Simulation summary

Task: estimate the DD-RSH-CAM result for the point defect N<sub>Ga</sub> in ordered Ga<sub>0.25</sub>Al<sub>0.75</sub>N (Pm).
Answer: (2+/+) defect level above the top of the valence band 1.62 eV, (2+/+) defect level below the bottom of the conduction band 4.07 eV, (+/0) defect level above the top of the valence band 2.83 eV, (+/0) defect level below the bottom of the conduction band 2.87 eV, (0/-) defect level above the top of the valence band 2.98 eV and (0/-) defect level below the bottom of the conduction band 2.71 eV

Task: estimate the PBE0 result for the Si<sub>Hf</sub>–V<sub>Hf</sub> pair in zircon-type HfSiO<sub>4</sub> (remark: Si_Hf–v_Hf(-4) may not be converged).
Answer: (2-/4-) defect level above the top of the valence band 2.29 eV

Q: What does DD-RSH-CAM give for the point defect Zn<sub>P</sub> in Mg<sub>2</sub>ZnP<sub>2</sub> (P3m1) (Wyck. 1a, frac. coords. 0 0 0.61) (remark: further charges may be stable)?
A: The (-/2-) defect level above the top of the valence band is 1.43 eV, the (-/2-) defect level below the bottom of the conduction band is 0.33 eV, the (2-/3-) defect level above the top of the valence band is 1.63 eV and the (2-/3-) defect level below the bottom of the conduction band is 0.13 eV.

Task: estimate the r2SCAN with HSE06 band edges result for the point defect N<sub>O</sub> in Bi<sub>6</sub>SeO<sub>12</sub> (R-3) (crystallographic site 18f, atomic coordinates (0.04, 0.16, 0.89)).
Answer: (3+/2+) defect level above the top of the valence band 0.70 eV, (3+/2+) defect level below the bottom of the conduction band 2.32 eV, (0/-) defect level above the top of the valence band 1.68 eV and (0/-) defect level below the bottom of the conduction band 1.35 eV

Task: estimate the DD-RSH-CAM result for the point defect Sn<sub>Al</sub> in Al<sub>7</sub>BN<sub>8</sub> (Cm) (site 4b, x/a = 0.34, y/b = 0.24, z/c = 0.17).
Answer: (+/0) defect level above the top of the valence band 4.42 eV, (+/0) defect level below the bottom of the conduction band 1.55 eV, (0/-) defect level above the top of the valence band 4.55 eV and (0/-) defect level below the bottom of the conduction band 1.41 eV

Q: What does r2SCAN give for Mg on Zr's site next to Mg on Zr's site in monoclinic ZrO2 (P21/c)?
A: The (2-/4-) defect level above the top of the valence band is 1.15 eV.

Task: estimate the r2SCAN+rVV10 with HSE06 band edges result for the point defect V<sub>S</sub> in HfSnS<sub>3</sub> (Pnma) (crystallographic site 4c, frac. coords. [0.27, 0.25, 0.22]) (remark: further charges may be stable).
Answer: (2+/+) defect level above the top of the valence band 0.68 eV, (2+/+) defect level below the bottom of the conduction band 0.99 eV, (+/0) defect level above the top of the valence band 0.95 eV and (+/0) defect level below the bottom of the conduction band 0.72 eV

Q: What does r2SCAN give for Ga on Sb's site next to Ga on Sb's site in zinc-blende GaSb (F-43m) (remark: at or just beyond a band edge in HSE06)?
A: The (3-/4-) defect level above the top of the valence band is 0.67 eV.

Task: estimate the r2SCAN with HSE06 band edges result for the point defect Zn<sub>Ca</sub> in petedunnite (CaZnSi<sub>2</sub>O<sub>6</sub>).
Answer: (0/-) defect level above the top of the valence band 5.63 eV, (0/-) defect level below the bottom of the conduction band 0.54 eV, (-/2-) defect level above the top of the valence band 5.80 eV and (-/2-) defect level below the bottom of the conduction band 0.38 eV

Task: estimate the r2SCAN with HSE06 band edges result for a vanadium-on-germanium substitution in Na<sub>8</sub>GeAs<sub>4</sub> (Fd-3m) (remark: Its formation energy is below zero at every Fermi level, so either the crystal takes up this defect in bulk, or a competing phase that would limit it isn't listed).
Answer: (+/0) defect level above the top of the valence band 0.69 eV and (+/0) defect level below the bottom of the conduction band 0.02 eV

Q: What does r2SCAN with HSE06 band edges give for C on O's site in PdSeO4 (C2/c) (site 8f at 0.02 0.23 0.08)?
A: The (2+/+) defect level above the top of the valence band is 0.25 eV, the (2+/+) defect level below the bottom of the conduction band is 3.05 eV, the (+/0) defect level above the top of the valence band is 0.93 eV and the (+/0) defect level below the bottom of the conduction band is 2.37 eV.

Task: estimate the r2SCAN+rVV10 with HSE06 band edges result for F on Te's site in TiGeTe6 (C2/m) (site 4i at 0.35 0 0.98) (remark: further charges may be stable).
Answer: (+/-) defect level above the top of the valence band 0.29 eV and (+/-) defect level below the bottom of the conduction band 0.27 eV

Task: estimate the r2SCAN with HSE06 band edges result for O vacancy in Ba3MgSb2O9 (P63/mmc) (site 6h at 0.52 0.04 0.25).
Answer: (2+/+) defect level above the top of the valence band 2.56 eV, (2+/+) defect level below the bottom of the conduction band 2.26 eV, (+/0) defect level above the top of the valence band 2.63 eV, (+/0) defect level below the bottom of the conduction band 2.19 eV, (0/-) defect level above the top of the valence band 4.05 eV and (0/-) defect level below the bottom of the conduction band 0.77 eV

Task: estimate the r2SCAN with HSE06 band edges result for the point defect Ga<sub>Be</sub> in bromellite (BeO).
Answer: (+/-) defect level above the top of the valence band 7.07 eV, (+/-) defect level below the bottom of the conduction band 2.50 eV, (-/3-) defect level above the top of the valence band 8.83 eV and (-/3-) defect level below the bottom of the conduction band 0.75 eV

Q: What does HSE06 give for the point defect H<sub>i</sub> in BaZnGaF<sub>7</sub> (P2<sub>1</sub>/c)?
A: The (+/-) defect level above the top of the valence band is 5.65 eV and the (+/-) defect level below the bottom of the conduction band is 1.76 eV.

Q: What does r2SCAN+rVV10 with HSE06 band edges give for the point defect I<sub>Te</sub> in CdBeTe<sub>2</sub> (I-42d)?
A: The (+/-) defect level above the top of the valence band is 2.12 eV and the (+/-) defect level below the bottom of the conduction band is 0.61 eV.